| Crystal | Symmetry | System | Functional | Remark | Result |
|---|---|---|---|---|---|
| loss of SiI2 from cyclo[CH(SiI2)CHCHCHCH](a) to give Cp(a) + SiI2(a) on δ-phase Ni2Si (Ni-terminated (100) surface, cell edges b < a < c) | - | - | r²SCAN+rVV10//rev-vdW-DF2 | not checked against measurements; a bond is so stretched that an adsorbate may be little more than its pieces | energy of reaction with all species adsorbed separately 0.26 eV |
| B_Ta substitutional defect in amorphous Ta36Si14N50 | - | mean over sites | r²SCAN | not checked against measurements; a learned potential made the glass; only 1 site gave a value | substitutional defect formation energy (bulk B and bulk Ta reservoirs) 1.44 eV |
| SiH3Cl(ads) → SiH3(ads) + Cl(ads) on the W(110) surface | - | - | harmonic transition-state theory on RPBE//rev-vdW-DF2 | it probably has a faster way to split; only an estimate, as no saddle converged | log10 of the rate constant of the forward reaction in s⁻¹ at 200 °C 8.6; log10 of the rate constant of the forward reaction in s⁻¹ at 300 °C 9.4; log10 of the rate constant of the forward reaction in s⁻¹ at 400 °C 10.0; log10 of the backward rate constant in site⁻¹ s⁻¹ at 300 °C and unit coverages 5.0; log10 of the reaction probability per incident gas molecule at 300 °C 0.0 |
| α-cristobalite SiO2(101) surface with 4.9 single silanol groups per nm² | - | Cl atom (in C3H8ClOSi; bonded to Si) of the adsorbed product of the step O-Si(nPr)Cl2* + H2O → O-Si(nPr)Cl(OH)* + HCl (earlier: Si(nPr)Cl3 binds at O-H and loses Cl as HCl), coverage 0.61 per nm² | PBEsol ΔSCF on r²SCAN+rVV10 geometries | its lab check passed, but had no case like this; the product may have lower forms | Cl 2p3/2 binding energy (referenced to the vacuum level of the adsorbate-free surface, calibrated to one measured line) 205.39 eV |
| CO on a-Al2O3 with 7.2 F per nm² | - | coverage 0.90 per nm², intact | r²SCAN+rVV10 | one small patch, and a learned potential made the glass; the surface is metastable, as it has a lower form | surface preparation energy (distortion to the adsorption geometry) 0.16 eV; adsorbate contribution to the deformation energy 0.00 eV; E_int between the deformed adsorbate and surface -0.78 eV; ΔEc,nl on adsorption (nonlocal dispersion term) -0.09 eV; ΔZPE_ads 0.06 eV; highest-frequency harmonic mode of the adsorbate 2270 cm^-1 |
| beta-Ga2O3 | - | Ga self-interstitial (Ga_{i}), net spin 1 μB at charge +2 and 0 μB at charge +1 | r²SCAN + one-dimensional multiphonon theory with HSE06 coupling | one charge is never the lowest (negative U); from an extrapolated curve; near or past the s-wave limit, so it only shows fast capture; such values missed their lab check badly, and real capture can be far faster | direct multiphonon electron capture cross-section at room temperature, charge state +2 1.9e-12 cm² |
| an isolated pair of neutral Cl and Os atoms | - | lowest electronic state found, the interaction energy over the bare nuclei's repulsion | scalar-relativistic r²SCAN | not checked against measurements; lacks spin-orbit coupling, which matters here | screening function φ(1.6 Å) 0.000330; screening function φ(1.8 Å) -0.000163; screening function φ(2 Å) -0.000373 |
| amorphous 2:2:1 indium-gallium-zinc oxide | - | Ga atom (bonded to 4 O at 1.79 to 1.88 Å), defect-free, quenched sample 1 | r²SCAN | such values missed their lab check; a learned potential made the glass | C_Q(⁷¹Ga) -24.0 MHz; quadrupolar asymmetry parameter ηQ 0.26 |
| the reaction Mo(NH2)I2* → Mo(NH)I2* + H* on Mo/N-terminated β-Mo2N(001) | - | - | RPBE//rev-vdW-DF2 | the program warned about an electronic state | intrinsic activation energy of the surface step, from the adsorbed reactant 1.64 eV |
| the reaction Ta((CH3)3CNH)(NH)* → Ta(NH)* + (CH3)3CNH* on N-terminated ε-TaN(10-11) | - | - | harmonic transition-state theory on RPBE//rev-vdW-DF2 | - | log10 of the rate constant of the forward reaction in s⁻¹ at 200 °C 3.8; log10 of the rate constant of the forward reaction in s⁻¹ at 300 °C 5.3; log10 of the rate constant of the forward reaction in s⁻¹ at 400 °C 6.5; log10 of the backward rate constant in site⁻¹ s⁻¹ at 300 °C and unit coverages 7.2 |
| F-terminated wurtzite ZnO(10-10) with 11.9 F/nm² | - | ligand transfer F* + B(CH3)3 → CH3* + BF(CH3)2, which hands CH3 to a top Zn atom (originally bonded to 4 F and 1 O), 1.34 nm² cell | rev-vdW-DF2//r²SCAN+rVV10 | r2SCAN+rVV10 missed its lab check on barriers; the surface is metastable, as it has a lower form | activation energy Ea, referenced to the adsorbed state 0.62 eV; ETS − E_separated reactants 0.29 eV; reverse barrier from the adsorbed products 0.81 eV; overall activation energy with desorption included, taken as the largest climb from any state to a later one 0.62 eV |
| In/La co-substituted wurtzite AlN with cation-site fractions of 12.5% In and 12.5% La | - | stress-free, one quasi-random Al36In6La6N48 cell | LDA | - | c-axis longitudinal speed of sound under open-circuit conditions 8.14 km/s |
| fluorinated bixbyite In2O3(111), with 3.4 bridging F per nm², after replacing 2.3 O per nm² by 2 F each | - | 1.78 nm² cell | HSE06//r²SCAN+rVV10 | a rebuilt layer, which a real surface needn't reach | surface-modification-induced change in vacuum level relative to the electrostatic potential at the slab center 0.34 eV |
| gas-phase reaction e + MnCl2 → MnCl + Cl⁺ + 2e | - | - | r²SCAN-D4//ωB97X-D3(BJ) | not checked against measurements | minimum energy thermochemically required for the reaction at 0 K 17.54 eV |
| reaction TiBr* + H* → Ti* + HBr* on Si-terminated C49-TiSi2(021) (axes a < c < b) | - | - | RPBE//rev-vdW-DF2 | only an estimate, as no saddle converged; the top lies below the separated reactants or products | E_act vs. separately adsorbed reactants 2.25 eV |
| dangling bond on an As atom bonded to one Al, one Ga and one In, near the interface of Al2O3 with As-terminated In0.5Ga0.5As(001) | - | 1.1 Å into the In0.5Ga0.5As from interface 1, the upper As-terminated (001) face of In0.5Ga0.5As against Al2O3, total charge +1, reaction: As-H → bare As + H in a nearby bond | r²SCAN | one path at one site in one model; the bonds that change differ from those named; may include a change elsewhere in the stack; not checked against measurements | energy of the transition state relative to the neutral passivated site alone and a hole at the valence edge of In0.5Ga0.5As 1.41 eV; energy of the final state relative to the neutral passivated site alone and a hole at the valence edge of In0.5Ga0.5As 0.81 eV |
| an O vacancy in a stack of monoclinic HfO2(010) between W(110) electrodes with 5.6 more O per nm² | - | 1.9 Å from the electrode's outer plane at interface 2, at a site bonded to 2 Hf + 1 W, 9.4×10¹³ per cm² | HSE | one site in one model; only its sign was checked against measurements | shift of the metal/oxide barrier for electrons (positive toward higher effective work function) -0.11 eV |
| solid MgCl2 | R-3m | etch reaction MgCl2(s) + 2 H2(g) → MgH2(g) + 2 HCl(g) | HSE06-D3(BJ)//r²SCAN+rVV10 | only r2SCAN+rVV10 has a lab check's verdict | energy change of the overall reaction per etched atom 6.47 eV |
| RuCl(CO)3* dissociation to Ru(CO)3* + Cl* over the Ru/Si-terminated CsCl-type RuSi(110) slab | - | - | harmonic transition-state theory on RPBE//rev-vdW-DF2 | - | log10 of the rate constant of the forward reaction in s⁻¹ at 200 °C 9.6; log10 of the rate constant of the forward reaction in s⁻¹ at 300 °C 10.3; log10 of the rate constant of the forward reaction in s⁻¹ at 400 °C 10.8; log10 of the backward rate constant in site⁻¹ s⁻¹ at 300 °C and unit coverages 9.0 |
| pre-reaction complex for the gas-phase abstraction reaction NiCl2 + CH3 → NiCl + CH3Cl | - | doublet | ωB97X-D3(BJ) | spin-contaminated | distance between the Ni and Cl atoms whose bond is broken in the reaction 2.08 Å; Mayer bond order (MBO) of the Ni–Cl bond cleaved during the reaction 1.01; distance between the C and Cl atoms that become bonded in the reaction 2.98 Å; Mayer bond order of the C–Cl bond formed in the reaction 0.06 |
| the reaction Al(CH3)2Cl* → Al(CH3)2* + Cl* on Al-terminated θ-CuAl2(001) precovered with 2.2 acac per nm² | - | 1.83 nm² cell, acac: acetylacetonate | rev-vdW-DF2 | this method missed its lab check on clean surfaces' barriers; the surface itself rearranges; the layer has a lower arrangement that the search missed; the saddle has no imaginary mode on a rigid slab | intrinsic activation energy of the surface step, from the adsorbed reactant 0.78 eV |
| amorphous SiOCN with 11% H (modelled as Si40O40N18C10H14) | - | one Xe atom | PBE0-D3(BJ) on r²SCAN+rVV10 geometries | not checked against measurements; the glass is a bond-switching model | median Ea for permeation (highest transition state on the easiest route through the glass vs. the free gas, n = 5 cells) 2.13 eV; diffusion energy barrier ΔE_diff (top of the easiest pathway through the glass, with the lowest-energy site as zero), median value for 5 cells 2.56 eV |
| Ge:Sb (Fd-3m, [Sb] = 8.1×10²⁰ cm⁻³, 1.85% of Ge sites) | - | periodic array of neutral dopants, at the undoped r2SCAN lattice, no spin-orbit coupling, conduction band edge taken at L | HSE06 on r²SCAN geometries | this method missed its lab check; the band edge that is followed isn't the host's outermost in this method | calculated bandgap shift of the undoped host with the same number of added electrons and a uniform compensating background -0.035 eV |
| ZrSi | Cmcm, #63 | randomly distributed Zr vacancies, 6.2 per 100 lattice sites, or 12% of the Zr sites, atoms at rest, averaged over directions | PBEsol + Kubo-Greenwood | not checked against measurements | ρ0 186 micro-ohm cm; specific residual resistivity of the defects ρ0/c 30 μΩ cm per % of sites |